First-principles data

Formula & Symmetry & Case & Functional & Remark & Result \\
\hline
monoclinic HfO2 & P21/c, No. 14 & complex formed by an yttrium dopant on a hafnium site and interstitial copper, charge -1, spin 1/2, about C1 symmetry, nucleus: Cu with 3 O at 1.94 to 2.19 Å and 4 Hf at 2.57 to 2.75 Å, part of the defect and with the most spin & r²SCAN on HSE06 geometries & transition-metal guests' couplings missed their lab check; this charge is never the stable one & A_iso(⁶³Cu) 2123 MHz; anisotropic part (A∥ − A_iso)/2 of the ⁶³Cu hyperfine interaction 39.6 MHz \\
wurtzite ZnO & P63mc, No. 186 & complex formed by a copper dopant on a zinc site and a lithium dopant on a zinc site, charge 0, spin 1, about Cs symmetry, nucleus: Cu with 4 O at 1.85 to 1.92 Å, part of the defect and with the most spin & HSE & transition-metal guests' couplings missed their lab check; much of the isotropic part may be the PAW potential's error; the orbital term is left out, and may be large & A_iso(⁶³Cu) -275 MHz \\